aluminum arsenide (space group F-43m), uniaxial strain ε_zz, z ⊥ (100), ε_xx = ε_yy = ε_xy = 0 by r2SCAN => bond distance r_Al–As (bond with the largest elongation, ε_tensile = 33%) 2.754 Å, bond distance r_Al–As (bond with the largest elongation, ε_tensile = 36%) 2.784 Å, bond distance r_Al–As (bond with the largest elongation, ε_tensile = 39%) 2.813 Å, bond distance r_Al–As (bond with the largest elongation, ε_tensile = 42%) 2.843 Å, bond distance r_Al–As (bond with the largest elongation, ε_tensile = 45%) 2.874 Å
aqueous-phase scission of the silicon–oxygen bond in SiF₃-OSi(OH)₃ (a molecular model for SiO₂) by the HF₂⁻ ion, with 2 extra explicit water molecules and 1 M etchant, via an associative route by ωB97M-V/C-PCM//B3LYP-D4 (remark: this method missed its lab check; the vibrations don't confirm a saddle) => Gibbs free energy of the first transition state (Si-F bond formation) relative to the separated reactants at 25 °C 8.1 kJ/mol
an extra Pd atom in amorphous TaB2, relaxed from the largest voids, mean over sites by RPBE on r²SCAN geometries (remark: the same calculation in r2SCAN missed its lab check; a learned potential made the glass; other atoms move most in some hops; the glass settled further at some sites; single hops understate the barrier to diffusion) => smallest single-jump activation barrier 1.88 eV, insertion energy at the transition state of the easiest hop, with respect to bulk Pd 2.61 eV
wurtzite beryllium oxide (space group P6₃mc), substitutional Br impurity at the O site (Br_O) by r²SCAN with HSE06 band edges (remark: a charge may not be stable; the host's gap may be too narrow; the carriers probably lie mostly on the host's atoms; this method missed its lab check) => trap level E_t − E_v (0/+1) 8.38 eV, trap depth E_c − E_t (0/+1) 1.19 eV, trap level E_t − E_v (-1/0) 8.47 eV, trap depth E_c − E_t (-1/0) 1.09 eV
amorphous Al2O3 between TaN(001) electrodes with 4.8 more O per nm², Ta atom (bonded to 1 O at 2.02 Å and 5 N at 2.14 to 2.34 Å; bonded to the added O; 4.3 Å into the electrode from the electrode's other outer plane) at interstitial O (3.3 Å into the electrode from the electrode's outer plane) in a stack by PBEsol ΔSCF on r²SCAN geometries (remark: atoms' shifts narrowly missed their lab check; one small model of the interface; the stack has a lower, rebuilt form; includes a wider rearrangement of the stack) => Ta 4f core-level shift relative to the free TaF₅ molecule (solid BE from E_F, molecular BE from E_vac) -11.35 eV, ΔBE of Ta 4f (reference: mean line inside the electrode, defect absent) -0.07 eV, Ta 4f binding energy shift due to initial-state effects, relative to the line averaged over the electrode interior before the defect is introduced -0.10 eV, final-state (FS) part of the tantalum 4f photoemission shift from the average line inside the electrode before the defect is introduced 0.03 eV
monoclinic HfO2(001) on amorphous SiO2, interstitial H (charge -1; 1.5 Å into the amorphous SiO2 from the interface; nearest its centre are H at 0.0 Å, Si at 1.5 Å and O at 2.3 Å) in a stack by PBEsol on HSE06 geometries (remark: atoms' shifts narrowly missed their lab check; one small model of the interface; atoms move off their sites) => defect-induced Si 2p core-level binding-energy shift without final-state effects, for an individual atom 2.6 Å from the defect centre -0.15 eV, defect-induced O 1s core-level binding-energy shift without final-state effects, for an individual atom 3.1 Å from the defect centre -0.64 eV, defect-induced O 1s core-level binding-energy shift without final-state effects, for an individual atom 3.2 Å from the defect centre -0.21 eV, defect-induced Hf 4f core-level binding-energy shift without final-state effects, for an individual atom 3.3 Å from the defect centre -0.23 eV, defect-induced O 1s core-level binding-energy shift without final-state effects, for an individual atom 3.6 Å from the defect centre -0.17 eV, initial-state O 1s BE shift due to the defect for the atom with the lower of 2 distinct values 3.7 Å from its center -1.07 eV
anatase TiO₂ (I41/amd) with Ta at 3.12% of the Ti positions and a dopant density of 9.1 × 10²⁰ /cm³, periodic neutral impurities, r2SCAN lattice of the undoped host, spin-orbit coupling neglected by TASK on r²SCAN geometries (remark: not checked against measurements) => VBM shift upon doping, with host-core alignment -0.055 eV, valence-band-edge spectral weight after doping 99 %, fraction of the valence band edge state on tantalum 0.1 %, shift of the conduction band minimum on doping, referenced to the host atomic cores 0.030 eV, remaining spectral weight at the bottom of the conduction band 99 %, projection of the CBM state onto Ta 1.2 %
α-AlF₃(01-12) with an added AlF₃ monomer, added Al atom (originally bonded to 5 F) carrying 3 tfac (the surface has 3 F fewer; tfac = trifluoroacetylacetonate), lateral cell area of 1.92 nm² by r²SCAN+rVV10 (remark: a state may be metastable) => Bader partial charge on the aluminum atom 2.64 e, net Bader charge of all ligands -2.57 e, Δz(Al), outward positive 0.69 Å, shortest bond distance from the Al atom to the surface 1.82 Å, residual coordination number of the Al atom to the surface 2
β-Si₃N₄(0001) surface terminated with 6.0 NH₂ and 6.0 NH per nm², those unreacted N-H bonds that were held in place (11 per cell) around the step N-MoF5* + NH3 → N-MoF4(NH2)* + HF (earlier: MoF6 binds at N-H and loses F as HF; one surface proton had also moved), lateral cell size 1.5 nm² by finite-field PBEsol (remark: not checked against measurements; the product may have lower forms; each bond is taken as a local mode) => post-reaction IR intensity summed over their stretching modes, with the field perpendicular to the surface 133 km/mol
reaction 1/3 [CuCl]3(g) + 1/2 HCHO(g) → Cu(s) + 1/2 CO(g) + HCl(g) by RPBE//rev-vdW-DF2 (remark: this method missed its lab check, putting depositions too far uphill) => electronic reaction energy ΔE_r 0.17 eV, thermodynamic driving force as ΔG of reaction at 200 °C, each gas at 1 bar -0.28 eV, thermodynamic driving force as ΔG of reaction at 300 °C, each gas at 1 bar -0.35 eV, thermodynamic driving force as ΔG of reaction at 400 °C, each gas at 1 bar -0.43 eV
α-cristobalite SiO2(101) with 4.9 single silanols per nm², O atom (in C2H7O3Si; bonded to H and O; accepting an H bond from O, donating an H bond to O) of the adsorbed product of the step O-SiHMe2* + O3 → O-SiMe2(OOOH)* (earlier: SiH2Me2 binds at O-H and loses H as H2), coverage 0.61 per nm² by r²SCAN+rVV10 (remark: the product may have lower forms) => bonded O–H distance 0.98 Å, oxygen–oxygen bond length 1.42 Å, H···A hydrogen-bond length (accepted from O) 1.87 Å, H···O distance of the donated hydrogen bond 1.86 Å, height h above the top non-H atom of the adsorbate-free slab 1.4 Å
surface reaction in which Rh(cod)(Cp)* splits into Rh(cyclo[CH₂CH₂CHCHCH₂CHCHCH])(Cp)* and H* on a Rh(211) slab, cod: 1,5-cyclooctadiene by r²SCAN+rVV10//rev-vdW-DF2 (remark: the same calculation in rev-vdW-DF2 missed its lab check; an adsorbate's ring lies on the surface, and has nearly left its metal; the slab's lower magnetic state isn't used) => reaction barrier measured from the adsorbed reactant 0.44 eV
amorphous Hf2Si2O5N2, reaction Si-N + HCl → Si-Cl + H-N of one molecule with one Si-N bond, at one 1.75 Å bond picked for a low transition state, with the attacked Si bonded to 2 O and 2 N, and the leaving N to 3 Si at angles of 110° and 120° to the bond, with the molecule beside it, before it reacts by r²SCAN+rVV10 (remark: a learned potential made the glass; other bonds change too) => Si···N separation of the attacked centre and the leaving atom 1.76 Å, distance between the attacked Si and the Cl of the molecule 3.33 Å, distance of the transferred hydrogen atom from the molecule's chlorine atom 1.50 Å, distance of the transferred hydrogen atom from the leaving nitrogen atom 3.68 Å
m-zirconia, substitutional La impurity at the Zr site complexed with a substitutional Ta impurity at the Zr site (La_Zr–Ta_Zr), charge -1, spin 1/2, about C1 symmetry, nucleus: Ta with 7 O at 1.99 to 2.25 Å, part of the defect and with the most spin by r²SCAN on HSE06 geometries => Voronoi spin population of the atom 0.581 electrons
otherwise H-covered Si(110), band of the Si-H stretch of SiH bonded to three Si (the higher in wavenumber of 2 such; 3 modes per cell) at the reacting site after the step GaCl3(g) → GaCl2* + Cl* (at two bonded surface atoms (bare Si and bare Si)), 1.3 nm² cell by PBEsol (remark: the product may have lower forms) => intensity-weighted band center in the harmonic approximation 2107 cm⁻¹
vanadium disilicide (space group P6₂22), C40 crystal, shear plane (0001), shear direction [-12-10], cell otherwise free to relax by r2SCAN => separation of the neighboring silicon atoms pulled apart most when sheared to 17.5% strain 2.615 Å, separation of the neighboring silicon atoms pulled apart most when sheared to 19.2% strain 2.634 Å, separation of the neighboring silicon atoms pulled apart most when sheared to 20.1% strain 2.640 Å, separation of the neighboring silicon atoms pulled apart most when sheared to 21% strain 2.648 Å, separation of the neighboring silicon atoms pulled apart most when sheared to 24.5% strain 2.538 Å